Calculated properties

InGaZnO<sub>4</sub> in P2/m, vacant In site paired with a N-for-O substitution, Ga and Zn ordered in rows, charge +1, spin 1/2, on the In site with 6 O at a mean 2.19 Å and the O site with 1 Ga and 3 In at a mean 2.15 Å, about C1 symmetry, nucleus: Zn with 4 O at 1.93 to 2.16 Å, 3.84 Å from the atom with the most spin by HSE (remark: the isotropic part lacks core polarization) => ⁶⁷Zn principal hyperfine coupling constant (smallest in magnitude) 1.43 MHz, intermediate-magnitude principal value of the ⁶⁷Zn hyperfine tensor 1.53 MHz, largest-magnitude principal value of the ⁶⁷Zn hyperfine tensor 2.24 MHz
AlN, Zn-for-Al substitution paired with a S-for-N substitution, charge +1, spin 1/2, about Cs symmetry, nucleus: Zn with 3 N at 1.91 to 2.14 Å and 1 S at 2.23 Å, part of the defect, 2.14 Å from the atom with the most spin by HSE (remark: the isotropic part lacks core polarization) => ⁶⁷Zn principal hyperfine coupling constant (smallest in magnitude) -33.0 MHz, intermediate-magnitude principal value of the ⁶⁷Zn hyperfine tensor -58.5 MHz, largest-magnitude principal value of the ⁶⁷Zn hyperfine tensor -62.8 MHz